Ni4InSn6 in No. 121 by DFT-r2SCAN → quadrupole coupling size (In) 77.6 MHz, highest NQR line (In) 12.9 MHz